{"formula": "Zn2SnO4", "sg": "P4122", "case": "Be on Zn's site, on the 4a site with 6 O neighbours at a mean 2.13 Å", "xc": "r2SCAN with HSE06 band edges + a polaron self-interaction correction", "ZPL position for electron capture by a center of charge +1 [eV]": 2.62, "Franck–Condon relaxation energy on electron trapping by the +1 charge state [eV]": 0.86, "average phonon energy for electron capture in charge state +1 [meV]": 54, "S (Huang–Rhys, lower bound) for e⁻ capture at q = +1": 15.9, "classical CC-diagram barrier to nonradiative electron trapping by a defect of charge +1 [eV]": 0.91, "300 K emission peak width (FWHM) for capture of a CBM electron by the +1 charge state [eV]": 0.57}
{"formula": "ordered In0.5Al0.5P", "sg": "P-4m2", "case": "interstitial Ta atom", "xc": "r2SCAN with HSE06 band edges", "remark": "a lower state may be missing", "ZPL position for electron capture by a center of charge +2 [eV]": 1.15, "Franck–Condon relaxation energy on electron trapping by the +2 charge state [eV]": 0.14, "average phonon energy for electron capture in charge state +2 [meV]": 37, "S (Huang–Rhys, lower bound) for e⁻ capture at q = +2": 3.8, "classical CC-diagram barrier to nonradiative electron trapping by a defect of charge +2 [eV]": 1.86, "300 K emission peak width (FWHM) for capture of a CBM electron by the +2 charge state [eV]": 0.21}
{"formula": "rhombohedral BaTiO3", "sg": "R3m", "case": "Ta on Ba's site", "xc": "DD-RSH-CAM", "E_ZPL (hole capture, initial charge +2) [eV]": 3.62, "reorganisation energy λ for hole capture by a centre of charge +2 [eV]": 0.98, "avg. phonon energy (h⁺ capture at q = +2) [meV]": 87, "lower bound on the Huang–Rhys factor S for hole capture in charge state +2": 11.3, "classical hole capture barrier from the configuration coordinate diagram (initial charge +2) [eV]": 1.77, "PL band maximum ħω_max for radiative capture of a VBM hole in charge state +2 [eV]": 2.64}
{"formula": "normal spinel MgAl2O4", "case": "Au substitutional on Mg", "xc": "HSE06 hybrid DFT", "ZPL position for electron capture by a center of charge 0 [eV]": 3.95, "Franck–Condon relaxation energy on electron trapping by the 0 charge state [eV]": 1.10, "average phonon energy for electron capture in charge state 0 [meV]": 82, "classical CC-diagram barrier to nonradiative electron trapping by a defect of charge 0 [eV]": 1.86, "emission maximum assuming radiative electron capture by a center of charge 0 [eV]": 2.85, "300 K emission peak width (FWHM) for capture of a CBM electron by the 0 charge state [eV]": 0.74}